DFT results

compound & symmetry & method & result \\
\hline
orthorhombic W$_{2}$PdPt$_{3}$ & No. 25 & r2SCAN meta-GGA & ε$_{2}$^inter(0.5 eV) 30; ε$_{2}$^inter(0.75 eV) 27; ε$_{2}$^inter(1 eV) 29; ε$_{2}$^inter(1.25 eV) 34; ε$_{2}$^inter(1.5 eV) 32; ε$_{2}$^inter(2 eV) 26 \\
Sc4IrGa3 & P4/mmm & r2SCAN meta-GGA & ε$_{2}$^inter(3 eV) 13; ε$_{2}$^inter(5 eV) 10 \\
rhombohedral LaNiRh$_{2}$ & No. 166 & r2SCAN meta-GGA & ε$_{2}$^inter(0.5 eV) 79; ε$_{2}$^inter(0.75 eV) 68; ε$_{2}$^inter(1 eV) 55; ε$_{2}$^inter(1.25 eV) 56; ε$_{2}$^inter(1.5 eV) 42; ε$_{2}$^inter(2 eV) 25 \\
orthorhombic BaLa$_{2}$NbN$_{4}$ & No. 63 & r2SCAN meta-GGA & ε$_{2}$^inter(0.5 eV) 28; ε$_{2}$^inter(0.75 eV) 7.0; ε$_{2}$^inter(1 eV) 3.9; ε$_{2}$^inter(1.25 eV) 4.0; ε$_{2}$^inter(1.5 eV) 2.4; ε$_{2}$^inter(2 eV) 0.69 \\